First-principles data

At the HSE06 level, the complex formed by a F interstitial and B at the Si position in zinc-blende GeSi (an ordered alloy, charge -1, spin 1/2, about C3v symmetry, nucleus: Si with 4 Ge at 2.39 to 2.40 Å, 5.55 Å from the atom with the most spin, mean of 3 alike) (remark: this charge is never the stable one; probably depends on the cell's size; the isotropic part lacks core polarization) shows a principal ²⁹Si hyperfine value (smallest in size) of -34.9 MHz, a principal ²⁹Si hyperfine value (middle in size) of -35.1 MHz and a principal ²⁹Si hyperfine value (largest in size) of -42.1 MHz.
At the HSE06 level, C on N's site next to C on N's site in Si2N2O [Cmc21] (charge -1, spin 1/2, about C1 symmetry, nucleus: Si with 1 O at 1.64 Å, 2 N at 1.72 to 1.73 Å and 1 C at 1.79 Å, 1.79 Å from the atom with the most spin) (remark: the isotropic part lacks core polarization) shows a principal ²⁹Si hyperfine value (smallest in size) of 29.3 MHz, a principal ²⁹Si hyperfine value (middle in size) of 33.3 MHz and a principal ²⁹Si hyperfine value (largest in size) of 34.2 MHz.
According to HSE06, W at the Si position in 3C-silicon carbide (3C polytype, charge +1, spin 1/2, about D2d symmetry, nucleus: Si with 4 C at 1.87 to 1.90 Å, 3.13 Å from the atom with the most spin, mean of 8 alike) (remark: the isotropic part lacks core polarization) has a principal ²⁹Si hyperfine value (smallest in size) of -41.8 MHz, a principal ²⁹Si hyperfine value (middle in size) of -42.1 MHz and a principal ²⁹Si hyperfine value (largest in size) of -50.9 MHz.
According to HSE06, the complex formed by a vacancy on the N sublattice and Si at the B position in cubic boron nitride (charge 0, spin 1, about C3v symmetry, nucleus: Si with 3 N at 1.85 Å and 3 B at 2.18 Å, part of the defect and with the most spin) (remark: the isotropic part lacks core polarization) has a principal ²⁹Si hyperfine value (smallest in size) of 44.6 MHz, a principal ²⁹Si hyperfine value (middle in size) of 44.6 MHz and a principal ²⁹Si hyperfine value (largest in size) of 83.9 MHz.